Simulation summary

With DFT (r2SCAN), we obtain for the 18 non-hydroxyl O atoms (those within 4 Å of the defect) at an O vacancy holding two H (charge +2; as one H on metal and a hydroxyl; the missing O was bonded to 1 In and 2 Ga; nearest metals Ga at 1.9 Å, Ga at 2.1 Å, In at 2.3 Å, Zn at 2.9 Å and Zn at 3.1 Å) in a-InGaZnO4 (remark: not checked against measurements; a learned potential made the glass; includes a lasting rearrangement of the glass; without the cell's charged background, about 0.2 eV higher per unit of positive charge) a mean O 1s binding energy shift in the initial-state approximation, relative to the same atoms without the defect of 0.06 eV.

With PBEsol ΔSCF on r2SCAN+rVV10 geometries, we obtain for an O atom (in O3Ru; bonded to Ru, and to 2 Ni of the surface) of reacted RuO4 (split into O3Ru (on Ni and Si) and O (on Si)) on bare, unpassivated NiSi(010) (space group No. 62, Pnma setting, b shortest) (0.89 nm⁻² coverage) (remark: its lab check passed, but had no case like this; the thin slab distorts; the surface is metastable, as it has a lower form; other products may be lower) an O 1s core-level binding energy relative to EF (calibrated against one experimental peak) of 530.01 eV.

Calculations on the bond-cleaving attack of HF, accompanied by AcOH, on the Si–N bond of the Si3N4 cluster model Si(NH2)2(OH)-NHSiH3 in water (3 extra explicit H2O, [preassociated etchant] = 1 M, associative mechanism) with ωB97M-V/C-PCM//B3LYP-D4 (remark: this method missed its lab check; in ωB97M-V/SMD it lies below a neighboring minimum, so is no barrier from that side) yield a relative Gibbs energy of TS2 (hydrogen transfer, 25 °C, separated reactants as zero) of -37.2 kJ/mol.

Calculations on HF2⁻-mediated Ge–O cleavage of GeF3-OSiH3, a cluster model of oxidized SiGe, in aqueous solution (1 M etchant, 3 more waters treated explicitly, associative channel, distinct from the lowest-lying path found) with LC-ωPBE-D3(BJ)/SMD//B3LYP-D4 (remark: this method missed its lab check; rough, as a constrained structure stands in for a saddle) yield an effective activation Gibbs energy at 25 °C (maximum rise above the lowest preceding minimum, reactants included) of 44.7 kJ/mol.